Simulation summary

Within r2SCAN+rVV10, (3-aminopropyl)triethoxysilane adsorbed on α-cristobalite SiO2(101) with 2.4 OSiMe3 and 2.4 OH per nm² (coverage 0.61 per nm², intact) (remark: one of several forms of this termination) is found to have a deformation energy of the surface of 0.46 eV, a deformation energy of the adsorbate of 0.12 eV, an interaction energy of the deformed adsorbate and surface of -2.00 eV and a nonlocal dispersion term of the adsorption energy of -0.79 eV.